Crystal  Symmetry  System  Theory  Remark  Result
SnWO5  Pm  +2.4% uniaxial strain along [001]  DFT-PBEsol  -  distance from O to its farthest first-shell neighbor 2.147 Å; strain averaged over the two transverse directions -0.254 %
ZrTi3O8  Cm  +1% uniaxial strain along [100]  DFT-PBEsol  -  distance from O to its farthest first-shell neighbor 2.174 Å; strain averaged over the two transverse directions -0.340 %
orthorhombic yttrium chromite  -  +1.5% equibiaxial strain in (001)  DFT-PBEsol  not the ground state  distance from O to its farthest first-shell neighbor 2.280 Å; strain perpendicular to the (001) plane -1.479 %
orthorhombic ZnMnO2  Pmc2_1, #26  -3% equibiaxial strain in (001)  DFT-PBE  -  distance from O to its farthest first-shell neighbor 2.047 Å; strain perpendicular to the (001) plane 3.251 %
orthorhombic VYO3  Imma, #74  under uniaxial strain of -1% in the [010] direction  DFT-PBEsol  -  distance from O to its farthest first-shell neighbor 2.201 Å; strain averaged over the two transverse directions 0.260 %
orthorhombic WTiO5  Amm2, #38  -1.2% equibiaxial strain in (001)  DFT-r2SCAN  -  distance from O to its farthest first-shell neighbor 2.032 Å; strain perpendicular to the (001) plane 0.882 %
orthorhombic AlTiBi2O6  Amm2, #38  under uniaxial strain of +2% in the [010] direction  DFT-PBEsol  -  distance from O to its farthest first-shell neighbor 2.256 Å; strain averaged over the two transverse directions -0.527 %
monoclinic silica (SiO2)  C2, #5  +1% equibiaxial strain in (001)  DFT-PBE  -  distance from O to its farthest first-shell neighbor 1.654 Å; strain perpendicular to the (001) plane -0.760 %